At the r2SCAN level, InGaZnO4 (R3m) with Y on 11.1% of the Zn sites (1.4×10²¹ cm⁻³) (crystal with Ga and Zn in separate layers, periodic array of neutral dopants, at the undoped r2SCAN lattice) (remark: not checked against measurements) shows a direction-averaged linear strain of the lattice at zero stress of 0.646 %, a c-axis strain ε_c for an unconstrained cell of 1.069 %, an in-plane lattice strain (⊥ c) on relaxing the cell of 0.434 %, a solute lattice expansion coefficient (linear strain per solute number density) of 4.74 Å³ and a theoretical band gap change due to dopant-induced lattice strain alone of -0.085 eV.
At the r2SCAN level, zinc-doped AlSb (F-43m) with a dopant concentration of 5.4×10²⁰ atoms/cm³ (3.12% of the aluminum replaced) (periodically arranged neutral dopants, cell fixed to the undoped r2SCAN+rVV10 one) (remark: not checked against measurements) shows a direction-averaged linear strain of the lattice at zero stress of -0.060 %, a solute lattice expansion coefficient (linear strain per solute number density) of -1.12 Å³ and a theoretical band gap change due to dopant-induced lattice strain alone of -0.002 eV.
At the r2SCAN+rVV10 level, Zr-doped 2H-MoS2 (P63/mmc) with 2% of Mo sites substituted (3.7×10²⁰ cm⁻³) (bulk layered material, neutral dopants in a periodic supercell, r2SCAN+rVV10 lattice constants of the pristine host) (remark: not checked against measurements) shows a direction-averaged linear strain of the lattice at zero stress of 0.021 %, a c-axis strain ε_c for an unconstrained cell of -0.648 %, an in-plane lattice strain (⊥ c) on relaxing the cell of 0.355 %, a solute lattice expansion coefficient (linear strain per solute number density) of 0.56 Å³ and a theoretical band gap change due to dopant-induced lattice strain alone of -0.041 eV.
According to r2SCAN, BAs (F-43m) with 3.12% of the As atoms replaced by Si (1.1×10²¹ cm⁻³) (periodic arrangement of neutral dopant atoms, cell size and shape as in the undoped r2SCAN bulk) (remark: not checked against measurements) has a direction-averaged linear strain of the lattice at zero stress of -0.082 %, a solute lattice expansion coefficient (linear strain per solute number density) of -0.72 Å³ and a theoretical band gap change due to dopant-induced lattice strain alone of -0.003 eV.
According to r2SCAN, cubic SrTiO3 (Pm-3m) doped with H on 4.17% of the O sites (2.1×10²¹ cm⁻³) (periodic arrangement of neutral dopant atoms, cell size and shape as in the undoped r2SCAN bulk) (remark: not checked against measurements) has a direction-averaged linear strain of the lattice at zero stress of 0.057 %, a solute lattice expansion coefficient (linear strain per solute number density) of 0.27 Å³ and a theoretical band gap change due to dopant-induced lattice strain alone of -0.004 eV.
At the r2SCAN level, In2O3 (Ia-3) with Br on 2.08% of the O sites (9.5×10²⁰ cm⁻³) (periodic array of neutral dopants, at the undoped r2SCAN lattice) (remark: not checked against measurements) shows a direction-averaged linear strain of the lattice at zero stress of 0.684 %, a solute lattice expansion coefficient (linear strain per solute number density) of 7.17 Å³ and a theoretical band gap change due to dopant-induced lattice strain alone of -0.116 eV.
According to r2SCAN+rVV10, 2H-MoSe2 (P63/mmc) with I on 2.08% of the Se sites (6.7×10²⁰ cm⁻³) (bulk layered crystal, periodic array of neutral dopants, at the undoped r2SCAN+rVV10 lattice) (remark: not checked against measurements; rough, as the carriers share unlike valleys) has a direction-averaged linear strain of the lattice at zero stress of 0.163 %, a c-axis strain ε_c for an unconstrained cell of 0.300 %, an in-plane lattice strain (⊥ c) on relaxing the cell of 0.095 %, a solute lattice expansion coefficient (linear strain per solute number density) of 2.43 Å³ and a theoretical band gap change due to dopant-induced lattice strain alone of 0.013 eV.
At the r2SCAN level, arsenic-doped InSb (F-43m) with a dopant concentration of 4.5×10²⁰ atoms/cm³ (3.12% of the antimony replaced) (periodically arranged neutral dopants, cell fixed to the undoped r2SCAN+rVV10 one) (remark: not checked against measurements) shows a direction-averaged linear strain of the lattice at zero stress of -0.207 %, a solute lattice expansion coefficient (linear strain per solute number density) of -4.60 Å³ and a theoretical band gap change due to dopant-induced lattice strain alone of 0.038 eV.
At the r2SCAN level, MgZnO2 (Pmc21) with Nb on 12.5% of the Mg sites (2.6×10²¹ cm⁻³) (ordered alloy, periodic array of neutral dopants, at the undoped r2SCAN lattice) (remark: not checked against measurements) shows a direction-averaged linear strain of the lattice at zero stress of 0.845 %, an a-axis strain for a fully relaxed cell of 1.633 %, a lattice strain along b if the cell were freed of 1.358 %, a c-axis strain ε_c for an unconstrained cell of -0.454 %, a solute lattice expansion coefficient (linear strain per solute number density) of 3.19 Å³ and a theoretical band gap change due to dopant-induced lattice strain alone of -0.052 eV.
According to r2SCAN, α-Ga2O3 (R-3c) with Sn on 1.56% of the Ga sites (6.5×10²⁰ cm⁻³) (periodic array of neutral dopants, at the undoped r2SCAN lattice) (remark: not checked against measurements) has a direction-averaged linear strain of the lattice at zero stress of 0.274 %, a c-axis strain ε_c for an unconstrained cell of 0.250 %, an in-plane lattice strain (⊥ c) on relaxing the cell of 0.286 %, a solute lattice expansion coefficient (linear strain per solute number density) of 4.22 Å³ and a theoretical band gap change due to dopant-induced lattice strain alone of -0.092 eV.
According to r2SCAN+rVV10, 2H-WS2 (P63/mmc) with I on 2.08% of the S sites (7.7×10²⁰ cm⁻³) (bulk layered crystal, periodic array of neutral dopants, at the undoped r2SCAN+rVV10 lattice) (remark: not checked against measurements) has a direction-averaged linear strain of the lattice at zero stress of 0.411 %, a c-axis strain ε_c for an unconstrained cell of 0.995 %, an in-plane lattice strain (⊥ c) on relaxing the cell of 0.119 %, a solute lattice expansion coefficient (linear strain per solute number density) of 5.36 Å³ and a theoretical band gap change due to dopant-induced lattice strain alone of 0.050 eV.
According to r2SCAN, germanium-doped BAs (F-43m) with a dopant concentration of 5.7×10²⁰ atoms/cm³ (1.56% of the arsenic replaced) (periodic arrangement of neutral dopant atoms, cell size and shape as in the undoped r2SCAN bulk) (remark: not checked against measurements) has a direction-averaged linear strain of the lattice at zero stress of -0.001 %, a solute lattice expansion coefficient (linear strain per solute number density) of -0.02 Å³ and a theoretical band gap change due to dopant-induced lattice strain alone of 0.000 eV.
According to r2SCAN, 3C-SiC (F-43m) with Pb on 1.56% of the C sites (7.6×10²⁰ cm⁻³) (periodic array of neutral dopants, at the undoped r2SCAN lattice) (remark: not checked against measurements) has a direction-averaged linear strain of the lattice at zero stress of 0.643 %, a solute lattice expansion coefficient (linear strain per solute number density) of 8.50 Å³ and a theoretical band gap change due to dopant-induced lattice strain alone of 0.013 eV.
At the r2SCAN level, heavily cadmium-doped 3C-SiC (F-43m, doping concentration 3.0×10²¹ cm⁻³, 6.25% Si-site substitution) (periodic arrangement of neutral dopant atoms, cell size and shape as in the undoped r2SCAN bulk) (remark: not checked against measurements) shows a direction-averaged linear strain of the lattice at zero stress of 1.042 %, a solute lattice expansion coefficient (linear strain per solute number density) of 3.45 Å³ and a theoretical band gap change due to dopant-induced lattice strain alone of 0.020 eV.
According to r2SCAN+rVV10, 2H-MoTe2 (P63/mmc) with P on 1% of the Te sites (2.6×10²⁰ cm⁻³) (bulk layered crystal, periodic array of neutral dopants, at the undoped r2SCAN+rVV10 lattice) (remark: not checked against measurements) has a direction-averaged linear strain of the lattice at zero stress of -0.092 %, a c-axis strain ε_c for an unconstrained cell of -0.197 %, an in-plane lattice strain (⊥ c) on relaxing the cell of -0.039 %, a solute lattice expansion coefficient (linear strain per solute number density) of -3.53 Å³ and a theoretical band gap change due to dopant-induced lattice strain alone of -0.009 eV.
According to r2SCAN, boron-doped InP (F-43m) with a dopant concentration of 3.1×10²⁰ atoms/cm³ (1.56% of the indium replaced) (periodically arranged neutral dopants, cell fixed to the undoped r2SCAN+rVV10 one) (remark: not checked against measurements) has a direction-averaged linear strain of the lattice at zero stress of -0.357 %, a solute lattice expansion coefficient (linear strain per solute number density) of -11.66 Å³ and a theoretical band gap change due to dopant-induced lattice strain alone of 0.063 eV.